First-principles data

Ga₆As₄PSb (#1) by hybrid DFT (HSE06) -> mixing energy relative to Ga₆P₅Sb and Ga₆As₅Sb in the Cm structure 7.785 meV per atom